r²SCAN run on Al₄MgPt (space group Cmcm) finished: field gradient Vzz (Pt) = -7.71 ×10²¹ V/m², field gradient's asymmetry (Pt) = 0.54
r²SCAN run on Ba₄Ir₂O₁₀Rh (space group Cmc2₁) finished: net spin moment (with spin-orbit coupling) = 0.22 μB per formula unit